We ran collision theory for hard spheres 5 Å across on the bimolecular gas-phase exchange WH(O)Cl<sub>3</sub> + BH<sub>3</sub> → WH<sub>2</sub>(O)Cl<sub>2</sub> + BH<sub>2</sub>Cl (remark: not checked against measurements; no saddle was found, and the real rate may be far lower) and found that its upper bound on log10(k<sub>∞</sub>/cm³ molecule⁻¹ s⁻¹) at 100 °C is -9.2, its upper bound on log10(k<sub>∞</sub>/cm³ molecule⁻¹ s⁻¹) at 200 °C is -9.2, its upper bound on log10(k<sub>∞</sub>/cm³ molecule⁻¹ s⁻¹) at 300 °C is -9.1 and its upper bound on log10(k<sub>∞</sub>/cm³ molecule⁻¹ s⁻¹) at 400 °C is -9.1. When the bimolecular gas-phase exchange TaH(CH<sub>3</sub>)<sub>3</sub>Cl + BH<sub>3</sub> → TaH<sub>2</sub>(CH<sub>3</sub>)<sub>3</sub> + BH<sub>2</sub>Cl is calculated with collision-limit rate theory on ωB97M-V//ωB97X-D3(BJ) (remark: not checked against measurements; no saddle was found, and the real rate may be far lower; the pair may be trapped as a complex), the upper bound on log10(k<sub>∞</sub>/cm³ molecule⁻¹ s⁻¹) at 100 °C is -18.8, the upper bound on log10(k<sub>∞</sub>/cm³ molecule⁻¹ s⁻¹) at 200 °C is -16.4, the upper bound on log10(k<sub>∞</sub>/cm³ molecule⁻¹ s⁻¹) at 300 °C is -14.9 and the upper bound on log10(k<sub>∞</sub>/cm³ molecule⁻¹ s⁻¹) at 400 °C is -13.8. When Ta(CH<sub>3</sub>O)<sub>2</sub>F<sub>3</sub> + CH<sub>3</sub>OH → Ta(CH<sub>3</sub>O)<sub>3</sub>F<sub>2</sub> + HF (gas-phase protonolysis) is calculated with collision-limit rate theory on CCSD(T)//ωB97X-D3(BJ) (remark: the same calculation in ωB97M-V missed its lab check on rates; no saddle was found, and the real rate may be far lower), the upper bound on log10(k<sub>∞</sub>/cm³ molecule⁻¹ s⁻¹) at 100 °C is -13.4, the upper bound on log10(k<sub>∞</sub>/cm³ molecule⁻¹ s⁻¹) at 200 °C is -12.8, the upper bound on log10(k<sub>∞</sub>/cm³ molecule⁻¹ s⁻¹) at 300 °C is -12.4 and the upper bound on log10(k<sub>∞</sub>/cm³ molecule⁻¹ s⁻¹) at 400 °C is -12.1. We ran collision theory for hard spheres 5 Å across on Nb(N(CH<sub>3</sub>)<sub>2</sub>)5(g) + HCOOH(g) → Nb(N(CH<sub>3</sub>)<sub>2</sub>)4(HCOO)(g) + HN(CH<sub>3</sub>)<sub>2</sub>(g) (remark: not checked against measurements; no saddle was found, and the real rate may be far lower) and found that its upper bound on log10(k<sub>∞</sub>/cm³ molecule⁻¹ s⁻¹) at 100 °C is -9.5, its upper bound on log10(k<sub>∞</sub>/cm³ molecule⁻¹ s⁻¹) at 200 °C is -9.4, its upper bound on log10(k<sub>∞</sub>/cm³ molecule⁻¹ s⁻¹) at 300 °C is -9.4 and its upper bound on log10(k<sub>∞</sub>/cm³ molecule⁻¹ s⁻¹) at 400 °C is -9.3. When the gas-phase protolysis Cu(hfac)(vtms) + H2O2 → Cu(vtms)(OOH) + Hhfac (Hhfac: hexafluoroacetylacetone (enol), hfac: hexafluoroacetylacetonate, vtms: vinyltrimethylsilane, SiC5H12) is calculated with collision-limit rate theory on ωB97M-V//ωB97X-D3(BJ) (remark: this method missed its lab check on rates; no saddle was found, and the real rate may be far lower), the upper bound on log10(k<sub>∞</sub>/cm³ molecule⁻¹ s⁻¹) at 100 °C is -24.9, the upper bound on log10(k<sub>∞</sub>/cm³ molecule⁻¹ s⁻¹) at 200 °C is -21.2, the upper bound on log10(k<sub>∞</sub>/cm³ molecule⁻¹ s⁻¹) at 300 °C is -18.8 and the upper bound on log10(k<sub>∞</sub>/cm³ molecule⁻¹ s⁻¹) at 400 °C is -17.1. When the gas-phase protolysis Co(tmeda)Cl2 + HN(CH3)2 → Co(N(CH3)2)(tmeda)Cl + HCl (tmeda: tetramethylethylenediamine) is calculated with collision-limit rate theory on r2SCAN-D4//ωB97X-D3(BJ) (remark: the same calculation in ωB97M-V missed its lab check on rates; no saddle was found, and the real rate may be far lower), the upper bound on log10(k<sub>∞</sub>/cm³ molecule⁻¹ s⁻¹) at 100 °C is -27.3, the upper bound on log10(k<sub>∞</sub>/cm³ molecule⁻¹ s⁻¹) at 200 °C is -23.7, the upper bound on log10(k<sub>∞</sub>/cm³ molecule⁻¹ s⁻¹) at 300 °C is -21.4 and the upper bound on log10(k<sub>∞</sub>/cm³ molecule⁻¹ s⁻¹) at 400 °C is -19.7. When the Al(CH<sub>2</sub>)(CH<sub>3</sub>)<sub>2</sub> + HBr abstraction channel of the gas-phase Br + Al(CH<sub>3</sub>)<sub>3</sub> reaction is calculated with collision-limit rate theory on CCSD(T)//ωB97X-D3(BJ) (remark: this method's rates of abstraction were about tenfold off measurements; no saddle was found, and the real rate may be far lower; the pair may be trapped as a complex), the upper bound on log10(k<sub>∞</sub>/cm³ molecule⁻¹ s⁻¹) at 100 °C is -13.7, the upper bound on log10(k<sub>∞</sub>/cm³ molecule⁻¹ s⁻¹) at 200 °C is -12.3, the upper bound on log10(k<sub>∞</sub>/cm³ molecule⁻¹ s⁻¹) at 300 °C is -11.4 and the upper bound on log10(k<sub>∞</sub>/cm³ molecule⁻¹ s⁻¹) at 400 °C is -10.7. When the gas-phase protolysis Ir(acac)(cod) + CH3CH(CH3)OH → Ir(CH3CH(CH3)O)(cod) + Hacac (Hacac: acetylacetone (enol), acac: acetylacetonate, cod: 1,5-cyclooctadiene) is calculated with collision-limit rate theory on PW6B95-D3(BJ)//ωB97X-D3(BJ) (remark: the same calculation in ωB97M-V missed its lab check on rates; no saddle was found, and the real rate may be far lower), the upper bound on log10(k<sub>∞</sub>/cm³ molecule⁻¹ s⁻¹) at 100 °C is -27.8, the upper bound on log10(k<sub>∞</sub>/cm³ molecule⁻¹ s⁻¹) at 200 °C is -23.8, the upper bound on log10(k<sub>∞</sub>/cm³ molecule⁻¹ s⁻¹) at 300 °C is -21.3 and the upper bound on log10(k<sub>∞</sub>/cm³ molecule⁻¹ s⁻¹) at 400 °C is -19.4. We ran collision-limit rate theory on PW6B95-D3(BJ)//ωB97X-D3(BJ) on ScH<sub>2</sub>Cl + H<sub>2</sub> → ScH<sub>3</sub> + HCl (gas-phase protonolysis) (remark: the same calculation in ωB97M-V missed its lab check on rates; no saddle was found, and the real rate may be far lower) and found that its upper bound on log10(k<sub>∞</sub>/cm³ molecule⁻¹ s⁻¹) at 100 °C is -40.1, its upper bound on log10(k<sub>∞</sub>/cm³ molecule⁻¹ s⁻¹) at 200 °C is -33.5, its upper bound on log10(k<sub>∞</sub>/cm³ molecule⁻¹ s⁻¹) at 300 °C is -29.2 and its upper bound on log10(k<sub>∞</sub>/cm³ molecule⁻¹ s⁻¹) at 400 °C is -26.1. When the gas-phase protolysis NiCl2 + H2O2 → Ni(OOH)Cl + HCl is calculated with collision-limit rate theory on PW6B95-D3(BJ)//ωB97X-D3(BJ) (remark: the same calculation in ωB97M-V missed its lab check on rates; no saddle was found, and the real rate may be far lower), the upper bound on log10(k<sub>∞</sub>/cm³ molecule⁻¹ s⁻¹) at 100 °C is -14.8, the upper bound on log10(k<sub>∞</sub>/cm³ molecule⁻¹ s⁻¹) at 200 °C is -13.6, the upper bound on log10(k<sub>∞</sub>/cm³ molecule⁻¹ s⁻¹) at 300 °C is -12.7 and the upper bound on log10(k<sub>∞</sub>/cm³ molecule⁻¹ s⁻¹) at 400 °C is -12.1. We ran collision theory for hard spheres 5 Å across on the bimolecular gas-phase exchange NbH<sub>2</sub>Cl<sub>3</sub> + AlH<sub>3</sub> → NbH<sub>3</sub>Cl<sub>2</sub> + AlH<sub>2</sub>Cl (remark: not checked against measurements; no saddle was found, and the real rate may be far lower) and found that its upper bound on log10(k<sub>∞</sub>/cm³ molecule⁻¹ s⁻¹) at 100 °C is -9.4, its upper bound on log10(k<sub>∞</sub>/cm³ molecule⁻¹ s⁻¹) at 200 °C is -9.3, its upper bound on log10(k<sub>∞</sub>/cm³ molecule⁻¹ s⁻¹) at 300 °C is -9.3 and its upper bound on log10(k<sub>∞</sub>/cm³ molecule⁻¹ s⁻¹) at 400 °C is -9.2. When the bimolecular gas-phase exchange Hf(CH<sub>3</sub>O)<sub>4</sub> + Zn(C<sub>2</sub>H<sub>5</sub>)<sub>2</sub> → Hf(C<sub>2</sub>H<sub>5</sub>)(CH<sub>3</sub>O)<sub>3</sub> + Zn(C<sub>2</sub>H<sub>5</sub>)(CH<sub>3</sub>O) is calculated with collision-limit rate theory on PBE0-D3(BJ)//ωB97X-D3(BJ) (remark: not checked against measurements; no saddle was found, and the real rate may be far lower), the upper bound on log10(k<sub>∞</sub>/cm³ molecule⁻¹ s⁻¹) at 100 °C is -22.9, the upper bound on log10(k<sub>∞</sub>/cm³ molecule⁻¹ s⁻¹) at 200 °C is -19.7, the upper bound on log10(k<sub>∞</sub>/cm³ molecule⁻¹ s⁻¹) at 300 °C is -17.6 and the upper bound on log10(k<sub>∞</sub>/cm³ molecule⁻¹ s⁻¹) at 400 °C is -16.1. We ran collision-limit rate theory on ωB97M-V//ωB97X-D3(BJ) on ScHBr<sub>2</sub> + H<sub>2</sub> → ScH<sub>2</sub>Br + HBr (gas-phase protonolysis) (remark: this method missed its lab check on rates; no saddle was found, and the real rate may be far lower) and found that its upper bound on log10(k<sub>∞</sub>/cm³ molecule⁻¹ s⁻¹) at 100 °C is -37.7, its upper bound on log10(k<sub>∞</sub>/cm³ molecule⁻¹ s⁻¹) at 200 °C is -31.4, its upper bound on log10(k<sub>∞</sub>/cm³ molecule⁻¹ s⁻¹) at 300 °C is -27.3 and its upper bound on log10(k<sub>∞</sub>/cm³ molecule⁻¹ s⁻¹) at 400 °C is -24.4.